Calculated properties

Compound, Case, Theory, Remark, Result
Ga dangling bond with three N back-bonds plus an added Cl atom near the interface between SiO2 and the polar faces of GaN, "0.6 Å into the GaN from interface 1, the Ga face, (0001), of GaN against SiO2", HISS, one site in one model; a metastable level in HSE06; a lower structure may be missing; the passivant also bonds to other atoms; the passivant doesn't stay bonded at the defect; the defect moves or rebonds away from this site; the same calculation in HSE06 missed its lab check, energy of the +1/0 transition level relative to the valence-band edge of GaN 0.39 eV
nitrogen vacancy with an added hydrogen atom near the interface of Si3N4 deposited on the polar faces of GaN, "3.9 Å into the GaN from interface 1, the Ga face, (0001), of GaN against Si3N4", r²SCAN, one site in one model; one charge is only metastable; the same calculation in HSE06 missed its lab check, energy of the 0/-1 transition level relative to the valence-band edge of GaN 3.06 eV
near-interface O interstitial at Al2O3 on GaN(0001), "2.9 Å into the amorphous Al2O3 from interface 2, the N face, (000-1), of GaN against Al2O3, bonded to 2 Al + 1 O at charge 0, bonded to 4 Al at charge -2", HSE, one site in one model; its depth differs with its charge; this method missed its lab check, energy of the 0/-2 transition level relative to the valence-band edge of GaN 1.02 eV; depth of the (0/-2) level below the GaN conduction band minimum 2.19 eV; (0/-2) charge transition level above the VBM of amorphous Al2O3 2.15 eV; depth of the (0/-2) defect level below the conduction band edge of amorphous Al2O3 3.29 eV